DFT results

1. oxygen vacancy in amorphous In–Ga–O (In:Ga = 3:1), model 8 (180 atoms/cell): DFT-r2SCAN (remark: a learned potential made the glass; not checked against measurements) mean energy over all O sites, relative to the most stable form found (charge +2, each only locally relaxed) 1.52 eV, standard deviation of the energy over all O sites (charge +2, each only locally relaxed) 0.70 eV
2. oxygen vacancy in 10:1:1 amorphous In-Ga-Zn oxide (In:Ga:Zn cation ratio), model 1 (177 atoms/cell): DFT-r2SCAN (remark: a learned potential made the glass; not checked against measurements) mean energy over all O sites, relative to the most stable form found (charge +2, each only locally relaxed) 1.21 eV, standard deviation of the energy over all O sites (charge +2, each only locally relaxed) 0.59 eV
3. H interstitial in 4:2:3 (In:Ga:Zn) amorphous In-Ga-Zn oxide, model 6 (168 atoms/cell): DFT-r2SCAN (remark: a learned potential made the glass; not checked against measurements) mean energy over all O sites, relative to the most stable form found (charge +1) 0.82 eV, standard deviation of the energy over all O sites (charge +1) 0.35 eV
4. interstitial H in amorphous In-Ga-Sn oxide (In:Ga:Sn = 4:1:1), 155-atom sample no. 1: DFT-r2SCAN (remark: a learned potential made the glass; not checked against measurements) mean energy over all O sites, relative to the most stable form found (charge +1) 0.94 eV, standard deviation of the energy over all O sites (charge +1) 0.48 eV
5. oxygen vacancy in 3:2:1 amorphous In-Ga-Zn oxide (In:Ga:Zn cation ratio), model 7 (174 atoms/cell): DFT-r2SCAN (remark: a learned potential made the glass; not checked against measurements) mean energy over all O sites, relative to the most stable form found (charge +2, each only locally relaxed) 1.33 eV, standard deviation of the energy over all O sites (charge +2, each only locally relaxed) 0.68 eV
6. interstitial H in amorphous In-Zn oxide (In:Zn = 2:1), 168-atom sample no. 8: DFT-r2SCAN (remark: a learned potential made the glass; not checked against measurements) mean energy over all O sites, relative to the most stable form found (charge +1) 0.90 eV, standard deviation of the energy over all O sites (charge +1) 0.42 eV
7. a-Ga-Zn-O (Ga:Zn = 5:1) containing an H_i defect, model 5 (174 atoms/cell): DFT-r2SCAN (remark: a learned potential made the glass; not checked against measurements) mean energy over all O sites, relative to the most stable form found (charge +1) 0.77 eV, standard deviation of the energy over all O sites (charge +1) 0.34 eV
8. oxygen vacancy in low-density amorphous InGaZnO4 (5.24 g/cm³), model 3 (168 atoms/cell): DFT-r2SCAN (remark: a learned potential made the glass; not checked against measurements) mean energy over all O sites, relative to the most stable form found (charge +2, each only locally relaxed) 2.01 eV, standard deviation of the energy over all O sites (charge +2, each only locally relaxed) 0.80 eV
9. H interstitial in 1:2:1 (In:Ga:Zn) amorphous In-Ga-Zn oxide, model 1 (171 atoms/cell): DFT-r2SCAN (remark: a learned potential made the glass; not checked against measurements) mean energy over all O sites, relative to the most stable form found (charge +1) 0.92 eV, standard deviation of the energy over all O sites (charge +1) 0.33 eV
10. oxygen vacancy in amorphous Ga–Zn–O (Ga:Zn = 1:2), model 3 (156 atoms/cell): DFT-r2SCAN (remark: a learned potential made the glass; not checked against measurements) mean energy over all O sites, relative to the most stable form found (charge +2, each only locally relaxed) 1.56 eV, standard deviation of the energy over all O sites (charge +2, each only locally relaxed) 0.82 eV
11. H interstitial in 5:1:6 (In:Ga:Zn) amorphous In-Ga-Zn oxide, model 5 (162 atoms/cell): DFT-r2SCAN (remark: a learned potential made the glass; not checked against measurements) mean energy over all O sites, relative to the most stable form found (charge +1) 0.66 eV, standard deviation of the energy over all O sites (charge +1) 0.37 eV
12. interstitial H in amorphous In-Zn oxide (In:Zn = 1:1), 162-atom sample no. 5: DFT-r2SCAN (remark: a learned potential made the glass; not checked against measurements) mean energy over all O sites, relative to the most stable form found (charge +1) 0.91 eV, standard deviation of the energy over all O sites (charge +1) 0.34 eV